NaCu4As3O12 in #15; r2SCAN; bulk over shear modulus 2.23; longitudinal sound speed 5.32 km/s; transverse sound speed 2.82 km/s; mean sound speed 3.15 km/s; Debye temperature 409 K; minimum lattice thermal conductivity 1.2 W/(m K)